Eu3Ga2As4 (space group C2/c) / GGA-PBE / volume per atom 26 Å^3/atom
copper(I) sulfide (Cu2S) (space group R-3m) / r2SCAN+rVV10 / magnetic moment 0.0 μ_B/atom